| crystal | space group | system | functional | remark | result |
|---|---|---|---|---|---|
| TaB | Cmcm | Nb substituting for Ta, 25% Nb | PBEsol+DMFT | - | largest local d moment surviving at long times in the paramagnet 0.064 μB; largest instantaneous d-shell magnetic moment 1.676 μB |
| Ba3PbO4 (barium lead oxide) | P4mm, no. 99 | - | SevenNet-0+D3(BJ) (machine-learned potential) | doubtful: the cell and its end members may not have kept one structure | E_mix (ref. PbO and BaO, both P4/nmm) -2.547 meV/atom |
| NiAu | P4/nmm | (001) surface, 20.8 Å film | r²SCAN+rVV10 | - | electronic density of states near the Fermi level (within about 0.2 eV) 0.724 states/eV per atom; near-E_F spin polarization -56.25 %; maximum site-projected spin moment 0.797 μB |
| VF3 (vanadium fluoride) | Pnma, no. 62 | (001)-oriented surface, thickness t = 7.8 Å | GAM | - | magnetization M 0.5 μB per atom |